crystal	symmetry	case	functional	remark	result	measured
FrK₂NbO₄	No. 121	-	HSE06	-	lattice constant a 6.527 Å; lattice constant c 8.405 Å; density 4.250 g/cm³; mean distance to the nearest neighbour 2.227 Å; shortest distance between two atoms 1.848 Å	-
Zr₄AlN₃	No. 194	-	r2SCAN	-	lattice constant a 3.239 Å; lattice constant c 25.03 Å	-
Mg₂SiO₄	No. 227	substitutional Ru on the Mg site, site fraction 1/8	HSE06	-	lattice constant a 5.719 Å; lattice constant c 8.081 Å; mean distance from the doped site to its 6 nearest neighbours 2.113 Å; change in volume per atom 0.984 %	-
MnNiS₄	No. 74	substitutional N on the S site (next to 2 Mn and 1 Ni), with 12.5% nitrogen	r2SCAN	not the ground state	lattice constant a 6.462 Å; lattice constant b 6.716 Å; lattice constant c 9.336 Å; mean distance from the doped site to its 3 nearest neighbours 1.893 Å; change in volume per atom -5.586 %	-
tetragonal LaVO4	I41/amd	Pd substituting for V, 1 in 6	r2SCAN	-	lattice constant a 7.476 Å; lattice constant c 6.608 Å; mean distance from the doped site to its 4 nearest neighbours 1.860 Å; change in volume per atom 1.223 %	-
RhNi₅Cu₆	No. 10	-	PBEsol	-	lattice constant a 4.367 Å; lattice constant b 4.982 Å; lattice constant c 6.134 Å; density 9.677 g/cm³; mean distance to the nearest neighbour 2.462 Å; β of the conventional cell 91.08 °	-
Ti₄Cu₂O	No. 227	substitutional Cd on the Ti site (6-fold site), site fraction 1/16	r2SCAN	-	lattice constant a 11.43 Å; mean distance from the doped site to its 6 nearest neighbours 2.527 Å; change in volume per atom 1.070 %	-
RhNiP	No. 157	-	r2SCAN	-	lattice constant a 5.924 Å; lattice constant c 3.504 Å	-
Pb₂ScTaO₆	No. 25	substitutional Cl on the O site (site 3 of 5), with 8.33% chlorine	r2SCAN	-	lattice constant a 4.017 Å; lattice constant b 7.974 Å; lattice constant c 4.819 Å; mean distance from the doped site to its 2 nearest neighbours 2.737 Å; change in volume per atom 11.75 %	-
ordered Ge₀.₆₂₅Si₀.₃₇₅	No. 6	-	r2SCAN	-	lattice constant a 6.488 Å; lattice constant b 3.926 Å; lattice constant c 6.798 Å	-
ordered Hf₀.₅Ti₂.₅N₂	No. 2	-	r2SCAN	-	lattice constant a 3.056 Å; lattice constant b 6.128 Å; lattice constant c 6.685 Å	-
NbWSi₂C₄	No. 156	-	r2SCAN	-	lattice constant a 3.146 Å; lattice constant c 11.06 Å; density 6.673 g/cm³; mean distance to the nearest neighbour 1.938 Å; shortest distance between two atoms 1.890 Å	-
Ni₅SiSe₂	-	isolated sheet	r2SCAN	-	lattice constant a 3.556 Å; height between the outermost atoms 6.316 Å	-
Zr₂Si	No. 140	-	r2SCAN	-	lattice constant a 6.629 Å; lattice constant c 5.298 Å	a = 6.609 Å (tetragonal)
Ba₂AuO₂Cl	No. 166	substitutional I on the Cl site, site fraction 1/7	r2SCAN	-	lattice constant a 4.325 Å; lattice constant c 29.39 Å; mean distance from the doped site to its 12 nearest neighbours 3.667 Å; change in volume per atom 1.702 %	-
Hf₆In₂S	No. 225	substitutional Sn on the In site, site fraction 1/8	r2SCAN	-	lattice constant a 9.176 Å; mean distance from the doped site to its 12 nearest neighbours 3.226 Å; change in volume per atom -0.110 %	-
Zr₅Ru₆Al	No. 12	-	r2SCAN	-	lattice constant a 7.890 Å; lattice constant b 13.66 Å; lattice constant c 4.546 Å	-
In₃Ga₃AlP₇	No. 160	substitutional Zn on the In site (site 3 of 3), site fraction 1/9	r2SCAN	-	lattice constant a 3.970 Å; lattice constant c 68.49 Å; mean distance from the doped site to its 4 nearest neighbours 2.351 Å; change in volume per atom -1.428 %	-
CdI2-type SiS₂	-	-	r2SCAN+D3(BJ)	-	lattice constant a 3.272 Å; lattice constant c 5.838 Å	-
Pb₃SnSe₃Te	No. 38	-	r2SCAN	-	lattice constant a 4.403 Å; lattice constant b 12.47 Å; lattice constant c 8.808 Å	-
Ta₄WC₅	No. 139	-	r2SCAN	-	lattice constant a 3.143 Å; lattice constant c 22.19 Å; density 14.66 g/cm³; mean distance to the nearest neighbour 2.209 Å; shortest distance between two atoms 2.194 Å	-
HfAuN	No. 166	-	r2SCAN	-	lattice constant a 3.542 Å; lattice constant c 27.03 Å	-
PdCuZn₂	No. 225	-	r2SCAN	-	lattice constant a 5.971 Å	-
MgRhPdZn	No. 216	-	r2SCAN	-	lattice constant a 6.100 Å	-